Within r²SCAN, an O atom (bonded to 2 In and 2 Ga; 3.65 Å from the defect) at an O vacancy holding two H (charge +2; as one H on metal and a hydroxyl; the missing O was bonded to 1 In and 2 Ga; nearest metals Ga at 1.8 Å, In at 2.2 Å, Ga at 2.5 Å, Ga at 3.4 Å and Ga at 3.8 Å) in amorphous In-Ga-Zn oxide (In:Ga:Zn = 2:3:1) (remark: not checked against measurements; a learned potential made the glass; without the cell's charged background, about 0.2 eV higher per unit of positive charge; with the core hole its sign may differ) is found to have an initial-state O 1s binding-energy shift (relative to its element's mean in the defect-free film) of 0.60 eV and an initial-state O 1s binding-energy shift (relative to the same atom without the defect) of 0.16 eV.
the gas-phase dissociative ionization e⁻ + Zr(iPr)Cl3 → ZrCl3 + iPr⁺ + 2 e⁻ was studied in CCSD(T)//ωB97X-D3(BJ) (remark: not checked against measurements), where its thermochemical threshold energy at 0 K equals 10.16 eV.
Within HSE06, a Si-for-Ga substitution (Si_Ga) in luzonite Ga3AlAs4 (No. 215) (chemically ordered alloy, elemental reservoirs (Δμi = 0 for all species)) (remark: not checked against measurements) is found to have a formation energy with Fermi level in mid gap of 1.00 eV, a most stable charge with Fermi level in mid gap of 1 e and a formation energy with Fermi level at valence band top (charge +1) of 0.17 eV.
A knocked-on boron atom in BN (No. 216) (coordination 4 N, 184-atom box, 0 K, recoil angle ≈3° to [-1-1-1] and 68° to a PKA-to-neighbor bond vector, impact parameter b = 0.2 Å for N 4.7 Å ahead) was studied in r2SCAN molecular dynamics, where its greatest kinetic energy of any other atom (after a recoil of 24.8 eV) equals 3.4 eV, its greatest kinetic energy of any other atom (after a recoil of 29.7 eV) equals 2.5 eV, its greatest kinetic energy of any other atom (after a recoil of 35.7 eV) equals 5.3 eV, its greatest kinetic energy of any other atom (after a recoil of 42.8 eV) equals 10.8 eV, its greatest kinetic energy of any other atom (after a recoil of 51.4 eV) equals 17.8 eV and its greatest kinetic energy of any other atom (after a recoil of 56.3 eV) equals 22.1 eV.
Within CCSD(T)//ωB97X-D3(BJ), the reaction SnF4(NH3)(g) + e⁻ → SnF3(NH3)⁺(g) + F⁻(g) + e⁻ (remark: not checked against measurements) is found to have a thermochemical threshold energy at 0 K of 9.26 eV.
Within HISS, H interstitial in 4:1:1 (In:Sn:Zn) amorphous In-Sn-Zn oxide (sample #2 (150 atoms), Fermi level at the CBM, relative to ½H2) (remark: a learned potential made the glass; not checked against measurements; includes a lasting rearrangement of the glass) is found to have a formation energy at the most stable site (charge -1, as a hydroxyl beside two trapped electrons) of 0.15 eV.
the reaction CuCl* + Al* → AlCl* + Cu* on Al/Cu-terminated θ-CuAl2(101) was studied in optB88-vdW//rev-vdW-DF2 (remark: this method puts whole depositions too far uphill), where its reaction energy (each species adsorbed separately) equals -0.18 eV.
The reaction Zn-O + H2O → Zn-OH + H-O of one molecule with one Zn-O bond in non-crystalline ZnSnO3 (attack at Zn in 5-fold O coordination, breaking a typical 2.06 Å bond to O, which has 2 Sn and 2 Zn nearest neighbors and bond angles of 104°, 109° and 110° with that bond) was studied in r2SCAN+rVV10 (remark: this method missed its lab check on reaction energies; a learned potential made the glass; other bonds change too; the search is unsure in glasses with a metal; the energy may include a settling of the glass), where its free energy of reaction (each gas at 1 bar, 25 °C) equals 1.51 eV, its free energy of reaction (each gas at 1 bar, 400 °C) equals 2.16 eV and its free energy of reaction (each gas at 1 bar, 900 °C) equals 2.97 eV.
The C-B pair (C_N–B_Si) in sinoite (Si2N2O) (lowest-energy structure taken separately for each charge) was studied in r²SCAN (remark: the supercell may bias an open shell's anisotropy; not checked against measurements), where its lowest principal value of the elastic dipole (positive if it expands the crystal) (charge -1, Fermi level at the valence band top) equals -2.8 eV, its middle principal value of the elastic dipole (positive if it expands the crystal) (charge -1, Fermi level at the valence band top) equals -0.9 eV and its highest principal value of the elastic dipole (positive if it expands the crystal) (charge -1, Fermi level at the valence band top) equals 1.2 eV.
One H2 molecule in non-crystalline MgAl2O4 (at one cell's bottleneck, in a ring of 3 Al, 1 Mg and 4 O atoms, centred 1.68 Å from the nearest atom of the undisturbed glass, closest contact H to Al 1.89 Å) was studied in r2SCAN+rVV10 (remark: a learned potential made the glass), where its length of the hop over the barrier equals 3.9 Å, its largest net move of an atom of the glass in the hop over the barrier equals 0.1 Å, its barrier of that single hop from its shallower side (at coarser settings) equals 0.88 eV and its barrier of that single hop from its deeper side (at coarser settings) equals 1.69 eV.
a single Pd adatom on Mo(100) was studied in RPBE (remark: the same calculation in r2SCAN+rVV10 missed its lab check on barriers; probably depends on the cell's size), where its barrier for exchange with a surface atom equals 1.021 eV.
the aqueous cleavage of the Mo-O bond of MoO2(OH)-OMoO2OH (a cluster model of MoO3) by F⁻ (6 further explicit waters, etchant at 1 mol/L, a path on which the metal first binds the new group) was studied in ωB97M-V/C-PCM//B3LYP-D4 (remark: this method missed its lab check; the change with temperature is unreliable; rough, as its top isn't a saddle; the metal has fewer neighbors than in many solids, so may react far more easily than its film; the metal may hold too few waters; ωB97M-V's barriers on metals are below measured ones; forms with a further bridge, which can be much lower, were left out), where its log10 of the Eyring rate per bond in s⁻¹ (80 °C, 1 mol/L of etchant) equals 4.2.
The Cr-In pair (Cr_i–In_Si) in Si (charge 0, spin 5/2, about C3v symmetry, nucleus: Si with 4 Si at 2.35 to 2.36 Å, 4.52 Å from the atom with the most spin, mean of 3 alike) was studied in HSE06 (remark: the isotropic part lacks core polarization), where its isotropic ²⁹Si hyperfine coupling a equals -2.95 MHz and its axial ²⁹Si hyperfine coupling b (A∥ = a + 2b) equals -0.20 MHz.
Within HSE06-D3(BJ)//r2SCAN+rVV10, the ligand transfer F* + GaCl3 → Cl* + GaFCl2, which hands Cl to a top Hf atom (originally bonded to 5 F and 1 O) on a-HfO2 with 6.7 F/nm² (1.19 nm² surface cell) (remark: not checked against measurements; one patch of a glass that a learned potential made; the surface is metastable, as it has a lower form) is found to have an energy of the most strongly bound state found (relative to the separated reactants) of -1.83 eV and a reaction energy (from the most strongly bound state found to the separated products) of 2.40 eV.
Within HSE06 ΔSCF on r2SCAN+rVV10 geometries, an O atom (in C2H3O2; bonded to C, and to 2 La of the surface; accepting an H bond from O) of the adsorbed product of the step OH* + AcOH → OAc* + H2O on hydroxylated (0001) slab of hexagonal La2O3 (OH coverage: 10.0 nm⁻²) (adsorption density 0.83 nm⁻²) (remark: its lab check passed, but had no case like this; one of several forms of this termination; the surface is metastable, as it has a lower form; the substrate's O line converged slowly; the product may have lower forms; a little less sure, as it converged slowly) is found to have a core-level O 1s binding-energy shift (relative to the substrate's own line) of 3.60 eV.
The Li-C pair (Li_Al–C_N) in AlN (charge 0, spin 1/2, about Cs symmetry, nucleus: Al with 4 N at 1.86 to 2.04 Å, 3.21 Å from the atom with the most spin, mean of 2 alike) was studied in PBEsol on HSE06 geometries (remark: this charge is never the stable one), where its quadrupole coupling eQVzz/h of ²⁷Al equals 7.63 MHz and its net spin on the atom (in its Voronoi cell) equals 0.017 electrons.
A Sn-for-Se substitution (Sn_Se) in Ge4Se3S (No. 2) (alloy with ordered site occupancy, 2i crystallographic site with 3 adjacent germanium atoms, 2.57 Å away on average) was studied in DD-RSH-CAM (remark: a charge may not be stable; a lower state may be missing), where its transition level above valence band (0/-1) equals 0.82 eV, its transition level below conduction band (0/-1) equals 0.59 eV, its transition level above valence band (-1/-2) equals 0.94 eV and its transition level below conduction band (-1/-2) equals 0.47 eV.
Within HSE06, a Ge dangling bond (backed by three O) near the interface of GeO2 on Ge(110) (2.0 Å into the amorphous GeO2 from interface 2) (remark: one site in one model; shallow levels aren't counted) is found to have a stable charge with the Fermi level at the VBM of Ge of 0.00 e and a stable charge with the Fermi level at the CBM of Ge of -1 e.
The band of the N-H stretch of weakly hydrogen-bonded NH2 bonded to Hf and Si (the lower in wavenumber of 2 such; one mode per cell) at the reacting site after the step N-H* + HfBr4 → N-HfBr3* + HBr on β-Si3N4(0001) surface terminated with 6.0 NH2 and 6.0 NH per nm² (cell area 1.5 nm²) was studied in r2SCAN+rVV10 (remark: such values missed their lab check in r2SCAN+rVV10; the product may have lower forms; rough for a hydrogen-bonded group), where its anharmonic wavenumber (Morse estimate) equals 3137 cm-1.
atomic Co incorporated interstitially in a-C:H ([H] = 36 at.%) (charge state -1, EF at midgap, averaged over the lowest-energy site of each cell) was studied in r2SCAN+rVV10 on r2SCAN geometries (remark: not checked against measurements; the glass is a bond-switching model; charge or spin leaves the guest in some cells; the glass settled further in some cells), where its solution energy (against bulk Co) equals 2.20 eV and its solution energy (against a free Co atom) equals -2.70 eV.
Within rev-vdW-DF2, the reaction Cu(P(CH3)3)(acac)* + H* → Cu(P(CH3)3)* + Hacac* on Al/Cu-terminated η2-CuAl(001) (axes b < c < a) (Hacac: acetylacetone (enol), acac: acetylacetonate) (remark: this method missed its lab check; the path's real top is probably higher; only an estimate, as no saddle converged) is found to have an activation barrier from the separately adsorbed reactants of 1.49 eV.
Within r²SCAN, an O atom (bonded to 2 In and 1 Ga; 2.76 Å from the defect) at an O vacancy holding one H (charge -1; as H on metal; the missing O was bonded to 1 In and 2 Ga; nearest metals In at 1.5 Å, Ga at 2.1 Å, Ga at 2.1 Å, In at 3.2 Å and Ga at 3.4 Å) in amorphous indium gallium oxide with an atomic In:Ga ratio of 2:1 (remark: not checked against measurements; a learned potential made the glass; the structure isn't a minimum in HSE06; it may ionize in a larger cell; metals trap two of the electrons, and in HSE06 such forms are almost never as stable as charge +1; without the cell's charged background, about 0.2 eV higher per unit of positive charge; with the core hole its sign may differ) is found to have an initial-state O 1s binding-energy shift (relative to its element's mean in the defect-free film) of -0.23 eV and an initial-state O 1s binding-energy shift (relative to the same atom without the defect) of -0.06 eV.
A Sn-for-Al substitution (Sn_Al) in Ga7AlAs8 (No. 216) (chemically ordered alloy) was studied in r2SCAN with HSE06 band edges (remark: this method missed its lab check), where its highest stable charge equals 1 e and its lowest stable charge equals 0.00 e.
Within LAK on r2SCAN geometries, an O atom (bonded to 3 Ga; 3.42 Å from the defect) at an O vacancy holding one H (charge -1; as H on metal; the missing O was bonded to 3 Ga; nearest metals Ga at 1.8 Å, Ga at 1.8 Å, Ga at 1.9 Å, Zn at 3.6 Å and Ga at 3.6 Å) in amorphous gallium zinc oxide with an atomic Ga:Zn ratio of 5:1 (remark: such values missed their lab check; a learned potential made the glass; metals trap two of the electrons) is found to have a quadrupole coupling C_Q of ¹⁷O of 5.44 MHz.